DFT results

| Crystal | Case | Theory | Remark | Vertical level above valence band of 4H-SiC (charge +2 to +1) [eV] | Relaxation energy after the vertical transition (charge +2 to +1) [eV] | Vertical level above valence band of 4H-SiC (charge +1 to +2) [eV] | Relaxation energy after the vertical transition (charge +1 to +2) [eV] | Mass-weighted displacement ΔQ between the charge states (+2/+1) [amu^½ Å] |
|---|---|---|---|---|---|---|---|---|
| Si vacancy near the SiO2 interface on both polar faces of 4H-SiC (model 3) | 5.8 Å into the 4H-SiC from interface 1, the Si face, (0001), of 4H-SiC against SiO2, at a site bonded to 4 C | hybrid DFT (HSE06) | one site in one model; the defect moves or rebonds away from this site; includes a wider rearrangement of the stack; this method missed its lab check | 1.69 | 0.36 | 0.96 | 0.38 | 0.8 |